Calculated properties

orthorhombic Si4CSn3 [Pmm2], under biaxial strain of +1% in the (001) plane by HSE -> near-Fermi-level density of states (DOS, window half-width ≈ 0.2 eV) 0.042 states/eV per atom
hexagonal Co4PtCu [P-6] by r2SCAN+SOC -> near-Fermi-level density of states (DOS, window half-width ≈ 0.2 eV) 0.724 states/eV per atom, largest local spin magnetic moment μ_spin 1.950 μB, magnitude of the largest atomic orbital magnetic moment 0.095 μB